solid Zr(C8H13O3)2(OiPr)2 (C8H13O3 has SMILES CC([O-])=CC(=O)OC(C)(C)C), molecular crystal, space group C2/c, 2 formula units per primitive cell, an ordered model of a disordered crystal
functional: PBE0-D4//rev-vdW-DF2
remark: the same calculation in rev-vdW-DF2 missed its lab check on differences between like compounds
static sublimation energy (no vibrations): 122.1 kJ/mol
sublimation enthalpy at 298 K (estimated as the static energy minus 2RT): 117.1 kJ/mol
D4 dispersion part of the static sublimation energy: 139.0 kJ/mol

solid Ru(C6H4N)(C5H5) (C6H4N has SMILES [N-]=C=C1C=CC=C1), molecular crystal, space group P212121, 4 formula units per primitive cell, hypothetical packing copied from the Fe analogue
functional: rev-vdW-DF2
remark: this method missed its lab check on differences between like compounds; this functional's sublimation energies depend on the pseudopotentials
static sublimation energy (no vibrations): 105.5 kJ/mol
sublimation enthalpy at 298 K: 99.5 kJ/mol
energy to separate the crystal into unrelaxed molecules: 106.8 kJ/mol
energy change of a free molecule on relaxing from its shape in the crystal: -1.3 kJ/mol

solid Hf(C16H36N4P2)(Me)2 (C16H36N4P2 has SMILES CC(C)(C)[N-]P1N(C(C)(C)C)P([N-]C(C)(C)C)N1C(C)(C)C), molecular crystal, space group P212121, 4 formula units per primitive cell, an ordered model of a disordered crystal
functional: r2SCAN+rVV10//rev-vdW-DF2
remark: the same calculation in rev-vdW-DF2 missed its lab check on differences between like compounds
static sublimation energy (no vibrations): 131.6 kJ/mol
sublimation enthalpy at 298 K (estimated as the static energy minus 2RT): 126.6 kJ/mol

solid Ru(C8H10O)(acac)2 (C8H10O has SMILES C1=CC2CC=CC(C1)O2), molecular solid, space group: P-1, formula units per primitive cell: 2
functional: r2SCAN+rVV10//rev-vdW-DF2
remark: the same calculation in rev-vdW-DF2 missed its lab check on differences between like compounds
static sublimation energy (no vibrations): 152.4 kJ/mol
sublimation enthalpy at 298 K (estimated as the static energy minus 2RT): 147.4 kJ/mol

solid C12H26Br2GeN2 (SMILES CC1C(C)[N](C(C)(C)C)[Ge]([Br])([Br])[N]1C(C)(C)C), molecular crystal, space group P21/c, 4 formula units per primitive cell, hypothetical packing copied from the Si analogue, an ordered model of a disordered crystal
functional: r2SCAN+rVV10//rev-vdW-DF2
remark: the same calculation in rev-vdW-DF2 missed its lab check on differences between like compounds
static sublimation energy (no vibrations): 102.3 kJ/mol
sublimation enthalpy at 298 K (estimated as the static energy minus 2RT): 97.3 kJ/mol

the sublimation 1/2 Zn2(C9H18NS2)4(s) → ZnC18H36N2S4(g) (C9H18NS2 has SMILES CCCCN(CCCC)C(=S)[S-]), molecular crystal, space group P21/c, 4 formula units per primitive cell, an ordered model of a disordered crystal
functional: rev-vdW-DF2
remark: this method missed its lab check on differences between like compounds; this functional's sublimation energies depend on the pseudopotentials
static sublimation energy (no vibrations): 193.7 kJ/mol
sublimation enthalpy at 298 K (estimated as the static energy minus 2RT): 188.7 kJ/mol

solid Os(C7H10)(C6H6) (C7H10 has SMILES CC1=CCCC=C1), molecular crystal, space group P212121, 4 formula units per primitive cell, hypothetical packing copied from the Ru analogue
functional: r2SCAN-D4//rev-vdW-DF2
remark: the same calculation in rev-vdW-DF2 missed its lab check on differences between like compounds
static sublimation energy (no vibrations): 93.3 kJ/mol
sublimation enthalpy at 298 K (estimated as the static energy minus 2RT): 88.3 kJ/mol
D4 dispersion part of the static sublimation energy: 61.3 kJ/mol

Mo(C5H5)(CO)3H (solid), molecular solid, space group: P21/c, formula units per primitive cell: 4
functional: PBE0-D4//rev-vdW-DF2
remark: the same calculation in rev-vdW-DF2 missed its lab check on differences between like compounds
static sublimation energy (no vibrations): 81.2 kJ/mol
sublimation enthalpy at 298 K: 75.8 kJ/mol
D4 dispersion part of the static sublimation energy: 76.8 kJ/mol

solid W(C6H6)2, molecular crystal, space group Pa-3, 4 formula units per primitive cell, hypothetical packing copied from the Cr analogue
functional: PBE0-D4//rev-vdW-DF2
remark: the same calculation in rev-vdW-DF2 missed its lab check on differences between like compounds; the crystal wasn't fully relaxed
static sublimation energy (no vibrations): 89.8 kJ/mol
sublimation enthalpy at 298 K: 84.8 kJ/mol
D4 dispersion part of the static sublimation energy: 102.5 kJ/mol

solid Ga2(tmeda)(Me)6, molecular crystal, space group P21/c, 2 formula units per primitive cell
functional: rev-vdW-DF2
remark: this method missed its lab check on differences between like compounds; this functional's sublimation energies depend on the pseudopotentials
static sublimation energy (no vibrations): 122.7 kJ/mol
sublimation enthalpy at 298 K: 116.3 kJ/mol
energy to separate the crystal into unrelaxed molecules: 135.3 kJ/mol
energy change of a free molecule on relaxing from its shape in the crystal: -12.6 kJ/mol

solid Ga(C13H20N2O2)Cl (C13H20N2O2 has SMILES CC([O-])=CC(C)=NCCCN=C(C)C=C(C)[O-]), molecular crystal, space group P-1, 2 formula units per primitive cell
functional: rev-vdW-DF2
remark: this method missed its lab check on differences between like compounds; this functional's sublimation energies depend on the pseudopotentials
static sublimation energy (no vibrations): 154.5 kJ/mol
sublimation enthalpy at 298 K (estimated as the static energy minus 2RT): 149.5 kJ/mol
energy to separate the crystal into unrelaxed molecules: 167.7 kJ/mol
energy change of a free molecule on relaxing from its shape in the crystal: -13.2 kJ/mol

the sublimation Ga2(C7H17N2O)2(Me)4(s) → Ga2(C7H17N2O)2(Me)4(g) (C7H17N2O has SMILES CN(C)CC([O-])CN(C)C), molecular crystal, space group P-1, 1 formula unit per primitive cell, hypothetical packing copied from the In analogue, an ordered model of a disordered crystal
functional: r2SCAN-D4//rev-vdW-DF2
remark: the same calculation in rev-vdW-DF2 missed its lab check on differences between like compounds
static sublimation energy (no vibrations): 129.1 kJ/mol
sublimation enthalpy at 298 K (estimated as the static energy minus 2RT): 124.2 kJ/mol
D4 dispersion part of the static sublimation energy: 91.8 kJ/mol

solid Ru(C5H4Cl)(C5H5) (C5H4Cl has SMILES Clc1cc[cH-]c1), ordered P21/c representation of a disordered molecular crystal, 8-formula-unit primitive cell, hypothetically packed as in the analogous Fe compound
functional: r2SCAN+rVV10//rev-vdW-DF2
remark: the same calculation in rev-vdW-DF2 missed its lab check on differences between like compounds
static sublimation energy (no vibrations): 93.0 kJ/mol
sublimation enthalpy at 298 K (estimated as the static energy minus 2RT): 88.0 kJ/mol

solid In(C7H14NOS)3 (C7H14NOS has SMILES CC(C)N(C(=O)[S-])C(C)C), molecular solid, space group: P-1, formula units per primitive cell: 2
functional: rev-vdW-DF2
remark: this method missed its lab check on differences between like compounds; this functional's sublimation energies depend on the pseudopotentials
static sublimation energy (no vibrations): 194.1 kJ/mol
sublimation enthalpy at 298 K: 190.7 kJ/mol
energy to separate the crystal into unrelaxed molecules: 208.7 kJ/mol
energy change of a free molecule on relaxing from its shape in the crystal: -14.6 kJ/mol

solid Hf(C5H5)2(CH3Se)2 (CH3Se has SMILES C[Se-]), P41212 molecular crystal, primitive cell of 4 formula units
functional: r2SCAN-D4//rev-vdW-DF2
remark: the same calculation in rev-vdW-DF2 missed its lab check on differences between like compounds
static sublimation energy (no vibrations): 110.8 kJ/mol
sublimation enthalpy at 298 K: 106.3 kJ/mol
D4 dispersion part of the static sublimation energy: 62.3 kJ/mol

sublimation Cu3(C5H7N2)3(s) → Cu3(C5H7N2)3(g) (C5H7N2 has SMILES Cc1cc(C)[n-]n1), molecular solid, space group: P-1, formula units per primitive cell: 2
functional: PBE0-D4//rev-vdW-DF2
remark: the same calculation in rev-vdW-DF2 missed its lab check on differences between like compounds
static sublimation energy (no vibrations): 184.9 kJ/mol
sublimation enthalpy at 298 K (estimated as the static energy minus 2RT): 179.9 kJ/mol
D4 dispersion part of the static sublimation energy: 194.5 kJ/mol